Computed values

| compound | space group | case | method | result |
|---|---|---|---|---|
| orthorhombic Sr₂Au₂PBi | Amm2 | - | PBEsol | volume 26.0 Å³/atom |
| CoNi2Si6 | P-3m1 | (10-10) surface, 9.8 Å film | MACE-MPA-0 (machine-learned potential) | surface energy 1.43 J/m2 |